First-principles data

Formula & Space group & Theory & Hole effective mass m$_h$* harmonically averaged over directions [m_e] \\
\hline
GeSi$_5$C$_5$Sn & R3 & RPBE & 0.581 \\
Cd$_5$HgS$_3$Se$_3$ & Cm & PBE & 0.157 \\